Computed values

monoclinic HfO2 in P21/c, Ca on Hf's site next to Sn on Hf's site, charge -1, spin 1/2, about C1 symmetry, nucleus: Hf with 7 O at 1.98 to 2.32 Å, 2.09 Å from the atom with the most spin by HSE06 (remark: this charge is never the stable one; the isotropic part lacks core polarization) -> principal ¹⁷⁷Hf hyperfine value (smallest in size) -22.7 MHz, principal ¹⁷⁷Hf hyperfine value (middle in size) -24.5 MHz, principal ¹⁷⁷Hf hyperfine value (largest in size) -26.4 MHz
tetragonal SrTiO3 in I4/mcm, no. 140, Os_Ti defect, charge +2, spin 1, about C1 symmetry, nucleus: O with 1 Os at 1.88 Å, 1 Ti at 2.12 Å and 2 Sr at 2.71 to 2.79 Å, 1.88 Å from the atom with the most spin, mean of 2 alike by HSE06 (remark: some of the distortion may be the host's own) -> isotropic ¹⁷O hyperfine coupling a -2.81 MHz, axial ¹⁷O hyperfine coupling b (A∥ = a + 2b) -8.78 MHz, net spin on the atom (in its Voronoi cell) 0.091 electrons, net s spin on the atom (in its PAW sphere) 0.001 electrons, net p spin on the atom (in its PAW sphere) 0.062 electrons
Al1 Sc1 in Pm-3m, no. 221, freestanding NW (wire axis ∥ [111], D = 1 nm), 24 atoms per unit cell, composition Al12Sc12 by PBEsol on rescaled r2SCAN geometries (remark: not checked against measurements; partly reconstructed from the ideal cut) -> excess energy over the bulk crystal (0 K) 0.741 eV/atom, excess energy per nominal surface area (0 K) 1.57 J/m²
Ruddlesden-Popper Sr5Ti4O13 with 4 Sr replaced by Pb per 2 formula units, most stable configuration found, cell and ions fully relaxed, P-1 symmetry by PBEsol (remark: not checked against measurements) -> lowest zone-center optical phonon (44-atom cell, no LO-TO splitting) 38 cm-1, highest zone-center optical phonon (44-atom cell, no LO-TO splitting) 815 cm-1
Nb((CH3)3CN)(N(CH3)2)3 + N2H4 → Nb((CH3)3CNH)(N(CH3)2)3(NH2NH) addition channel in the gas phase by transition-state theory with Eckart tunneling on ωB97M-V//ωB97X-D3(BJ) (remark: not checked against measurements; may be far slower at low pressure) -> log10 of the rate constant in cm³ molecule⁻¹ s⁻¹ (100 °C, high-pressure limit) -24.5, log10 of the rate constant in cm³ molecule⁻¹ s⁻¹ (200 °C, high-pressure limit) -22.5, log10 of the rate constant in cm³ molecule⁻¹ s⁻¹ (300 °C, high-pressure limit) -21.2, log10 of the rate constant in cm³ molecule⁻¹ s⁻¹ (400 °C, high-pressure limit) -20.1
rutile (TiO2), Cu_Ti defect, charge -3, atom: O with 2 Ti at 1.87 Å and 1 Cu at 2.01 Å, 2.0 Å from the defect by r2SCAN ΔSCF (remark: such values missed their lab check) -> core-level O 1s binding-energy shift (relative to the perfect crystal) 0.12 eV, initial-state part of the O 1s shift (relative to the perfect crystal) 0.15 eV, final-state (screening) part of the O 1s shift (relative to the perfect crystal) -0.03 eV
amorphous indium-gallium oxide (1:2 In:Ga), O atom (bonded to 2 In and 1 Ga; 3.49 Å from the defect) at an O vacancy holding one H (charge +1; as H on metal; the missing O was bonded to 1 In and 2 Ga; nearest metals Ga at 1.9 Å, In at 2.3 Å, Ga at 2.5 Å, Ga at 2.8 Å and Ga at 3.5 Å) by HSE06 on r2SCAN geometries (remark: such values missed their lab check; a learned potential made the glass) -> quadrupole coupling C_Q of ¹⁷O 5.03 MHz
the reaction HCOOH* → HCO* + OH* on Ir(111) precovered with 3.9 CO per nm², 1.03 nm² cell by harmonic transition-state theory on optB88-vdW//rev-vdW-DF2 (remark: the same calculation in rev-vdW-DF2 missed its lab check on clean surfaces' barriers) -> log10 of the forward rate constant in s⁻¹ (200 °C) 7.1, log10 of the forward rate constant in s⁻¹ (300 °C) 7.9, log10 of the forward rate constant in s⁻¹ (400 °C) 8.6, log10 of the backward rate constant in s⁻¹ (300 °C, per site at unit coverages) 10.9
alpha-cristobalite SiO2 (101) surface carrying 4.9 × 10¹⁴ single silanols/cm², band of the antisymmetric N-C stretch of CH3 bonded to N (the higher in wavenumber of 2 such; one mode per cell) at the reacting site after the step O-H* + SiMe2(NMe2)2 → O-SiMe(NMe2)2* + CH4, cell area 1.6 nm² by PBEsol (remark: not checked against measurements; the product may have lower forms) -> infrared intensity (per cell, field normal to the surface) 15 km/mol
amorphous multicomponent oxide with In, Ga and Zn cations in a mole ratio of 2:1:2, O atom (bonded to 1 Ga and 2 Zn; to 1 In, 1 Ga and 2 Zn without the defect; 2.59 Å from the defect) at interstitial H (charge -1; as a hydroxyl; nearest metals In at 2.6 Å, In at 2.6 Å, Zn at 2.8 Å, In at 2.9 Å and Zn at 3.1 Å) by r2SCAN (remark: not checked against measurements; a learned potential made the glass; it may ionize in a larger cell; metals trap two of the electrons, and in HSE06 such forms are almost never as stable as charge +1; without the cell's charged background, about 0.2 eV higher per unit of positive charge; with the core hole its sign may differ) -> initial-state O 1s binding-energy shift (relative to its element's mean in the defect-free film) -0.25 eV, initial-state O 1s binding-energy shift (relative to the same atom without the defect) -0.74 eV
F on O's site in amorphous In2O3, at an O site originally bonded to In at 2.12 Å, In at 2.12 Å, In at 2.18 Å, In at 2.25 Å by r2SCAN (remark: a learned potential made the glass; not checked against measurements; one site in one model) -> reaction energy of filling the O vacancy (negative if favourable) (from ½F2, charge 0 when empty and +1 when filled, Fermi level at the conduction band minimum) -5.69 eV, reaction energy of filling the O vacancy (negative if favourable) (from ½F2, charge +2 when empty and +1 when filled, Fermi level at the conduction band minimum) -4.75 eV
Al(CH3)2Cl* dissociation to Al(CH3)2* and Cl* on the Al/Ni-terminated NiAl(110) surface with 22.4 preadsorbed Ni atoms per nm², surface cell area 0.94 nm² by RPBE//rev-vdW-DF2 (remark: an adsorbed state may be short-lived; the surface itself rearranges; the layer rearranges into a lower form than its reference; the layer rearranges into a higher form than its reference, and a lower one may exist) -> reverse activation barrier from the separately adsorbed products 0.56 eV